1. Ba₅YC₆ [C2/m, No. 12]: PBEsol atomic volume 22.4 Å^3/atom
2. Co₂PtNi [P4/mmm, No. 123]: EAM (force field) atomic volume 11.7 Å^3/atom